Q: What does r2SCAN give for Ca₃Au₂Ga (space group P4/mmm)?
A: The mean Bader basin volume (Ca) is 14.1 Å³, the mean Bader basin volume (Au) is 33.4 Å³ and the mean Bader basin volume (Ga) is 33.6 Å³.

Task: estimate the r2SCAN result for potassium tellurate (K₂TeO₄) (space group Fddd).
Answer: mean Bader basin volume (K) 20.6 Å³, mean Bader basin volume (Te) 13.6 Å³ and mean Bader basin volume (O) 20.7 Å³

Task: estimate the r2SCAN result for YScMg (space group Cmcm).
Answer: mean Bader basin volume (Y) 26.4 Å³, mean Bader basin volume (Sc) 24.7 Å³ and mean Bader basin volume (Mg) 29.1 Å³

Task: estimate the r2SCAN result for Mg₂PdH₄ (space group C2/c).
Answer: mean Bader basin volume (Mg) 6.3 Å³, mean Bader basin volume (Pd) 25.9 Å³ and mean Bader basin volume (H) 9.5 Å³

Q: What does r2SCAN give for MnPd₅Zn₄ (space group P4/mmm)?
A: The mean Bader basin volume (Mn) is 11.5 Å³, the mean Bader basin volume (Pd) is 16.9 Å³ and the mean Bader basin volume (Zn) is 11.2 Å³.

Q: What does r2SCAN give for SrPdPtGa₂ (space group P4/nmm)?
A: The mean Bader basin volume (Sr) is 18.0 Å³, the mean Bader basin volume (Pd) is 22.0 Å³, the mean Bader basin volume (Pt) is 27.7 Å³ and the mean Bader basin volume (Ga) is 15.7 Å³.

Task: estimate the r2SCAN result for TiNbPt₂ (space group Cmmm).
Answer: mean Bader basin volume (Ti) 9.9 Å³, mean Bader basin volume (Nb) 13.3 Å³ and mean Bader basin volume (Pt) 19.9 Å³

Q: What does r²SCAN+U give for Cr₂TiO₅ (space group Cmcm)?
A: The mean Bader basin volume (Cr) is 7.8 Å³, the mean Bader basin volume (Ti) is 7.2 Å³ and the mean Bader basin volume (O) is 13.1 Å³.

Q: What does r²SCAN+rVV10 give for C₄H₆S₃ (space group P2₁/c)?
A: The mean Bader basin volume (C) is 9.4 Å³, the mean Bader basin volume (H) is 6.1 Å³ and the mean Bader basin volume (S) is 26.8 Å³.

Q: What does r²SCAN+U give for La4Cu3MoO12 (space group P21/m)?
A: The mean Bader basin volume (La) is 18.2 Å³, the mean Bader basin volume (Cu) is 13.3 Å³, the mean Bader basin volume (Mo) is 9.9 Å³ and the mean Bader basin volume (O) is 14.7 Å³.

Q: What does r²SCAN+rVV10 give for RuPtSb₆ (space group C2/m)?
A: The mean Bader basin volume (Ru) is 19.4 Å³, the mean Bader basin volume (Pt) is 23.4 Å³ and the mean Bader basin volume (Sb) is 26.4 Å³.

Q: What does r2SCAN give for Cu₃Au₅ (space group P4/mmm)?
A: The mean Bader basin volume (Cu) is 10.9 Å³ and the mean Bader basin volume (Au) is 17.9 Å³.

Task: estimate the r2SCAN result for SrCa₂Ti₂O₇ (space group I4/mmm).
Answer: mean Bader basin volume (Sr) 15.4 Å³, mean Bader basin volume (Ca) 12.1 Å³, mean Bader basin volume (Ti) 6.5 Å³ and mean Bader basin volume (O) 13.4 Å³

Q: What does r2SCAN give for V₅Sb₄ (space group I4/m)?
A: The mean Bader basin volume (V) is 12.9 Å³ and the mean Bader basin volume (Sb) is 30.0 Å³.

Q: What does r2SCAN give for LaNi4Zn8 (space group I4/mmm)?
A: The mean Bader basin volume (La) is 20.1 Å³, the mean Bader basin volume (Ni) is 13.5 Å³ and the mean Bader basin volume (Zn) is 13.9 Å³.

Q: What does r2SCAN give for Cs₃NaZn₂H₈ (space group P3̄m1)?
A: The mean Bader basin volume (Cs) is 38.2 Å³, the mean Bader basin volume (Na) is 10.6 Å³, the mean Bader basin volume (Zn) is 16.6 Å³ and the mean Bader basin volume (H) is 13.7 Å³.